First-principles data

formula; space group; case; method; remark; result
Ca2Ag intermetallic; I4/mcm, tetragonal; -; DFT (PBEsol); -; ΔH_f -0.23 eV/atom
Sc4AsPSb2; P4/mmm, tetragonal; -; HISS; -; "density of states within about 0.4 eV of the Fermi energy 0.081 states/eV per atom; excess enthalpy over a mechanical mixture of P4/mmm Sc2AsSb and P4/mmm Sc2PSb 2.053 meV/atom"
V2FePt3 intermetallic; Cmmm, orthorhombic; -; PET-OMat-S (machine-learned potential); not the ground state; ΔH_f -0.44 eV/atom
V6TeSe; Pm-3, cubic; -; DFT (PBEsol); -; calculated energy band gap 0.00 eV
Ga3Al2N4P; Cm, monoclinic; Al-site Mg (site 1 of 2), 1 in 6; DFT-LDA; doubtful: it includes the strain energy of another functional's geometry; energy of substitution 1.19 eV
Ca2Cu4Si3P; P4mm, tetragonal; neutral antisite Si on the P sublattice, 40-atom cell, from the pure elements; r2SCAN meta-GGA; -; E_form 0.84 eV
Sr2Cu2Zn; Immm; (100) surface, 8.5 Å film; HISS; -; density of states within about 0.2 eV of the Fermi energy 0.517 states/eV per atom
IrNi5; Amm2; (010) surface, 6.4 Å film; PET-OMat-S (machine-learned potential); -; surface energy 2.37 J m⁻²
CaPd2Au10 intermetallic; P-1, triclinic; neutral missing Au atom (10-fold site), 26-atom cell; HSE06 hybrid DFT; -; density of states within about 0.4 eV of the Fermi energy 0.291 states/eV per atom
La2ZnTiO6; P21/c; (010) surface, 11.2 Å film; PBEsol+U; -; CBM depth below vacuum 2.44 eV
Mo3B2 (molybdenum boride); P4/mbm, tetragonal; Mo-site Li (12-fold site), 1 in 18; DFT (PBEsol); -; density of states within about 0.4 eV of the Fermi energy 0.473 states/eV per atom
Ta5Ru6Pt; Immm; (001) surface, 19.0 Å film; DFT (PBEsol); -; surface energy 2.94 J m⁻²
Ta3NbC (tantalum niobium carbide); C2/m, monoclinic; -; DFT (PBEsol); -; bulk modulus B_0 223 GPa
Ti2Ni2Al intermetallic; P4/mbm, tetragonal; (100) surface, 13.4 Å film; r2SCAN meta-GGA; -; surface energy 2.53 J m⁻²
Y5SbBi4; Immm, orthorhombic; neutral missing Bi atom (site 2 of 2), 30-atom cell; DFT (PBEsol); -; density of states within about 0.4 eV of the Fermi energy 0.273 states/eV per atom
ZrSnO4; I-4m2; (100) surface, 9.9 Å film; HSE06 hybrid DFT; -; calculated lowest direct bandgap 4.189 eV
NaBeAs (sodium beryllium arsenide); P63/mmc, hexagonal; Na-site Pb, 1 in 8; rev-vdW-DF2; doubtful; "total magnetic moment per cell 0.367 μB; max. atomic spin moment m_s 0.036 μB"
Y4BiAs2Se; P2/m, monoclinic; neutral antisite Y on the Bi sublattice, 32-atom cell, from the pure elements; r2SCAN meta-GGA; -; E_form 6.42 eV
UPd2Ge2 (uranium palladium germanide); I4/mmm, tetragonal; (100) surface, 4.1 Å film; DFT (PBEsol); not the ground state; surface energy 1.50 J m⁻²
Ba2MnAs2O8; P-1, triclinic; -; OFR2; -; max. atomic spin moment m_s 4.466 μB
GaVO4 (gallium orthovanadate); Cmcm, orthorhombic; (110) surface, 4.6 Å film; vdW-DF-C09; doubtful: it includes the strain energy of another functional's geometry; surface energy 0.87 J m⁻²
SrCu2B2O6; I4/mcm; Ba substituting for Sr, 1 in 4; LDA+U; not the ground state; "total magnetic moment per cell 7.999 μB; max. atomic spin moment m_s 0.656 μB"
NiZn5 intermetallic; Amm2, orthorhombic; -; r²SCAN+rVV10; -; average volume per atom 12.9 A^3/atom
CuCdAlS3 (copper cadmium aluminum sulfide); Cm, monoclinic; neutral missing Cd atom, 36-atom cell; Hartree-Fock; doubtful; total magnetic moment per cell 2 μB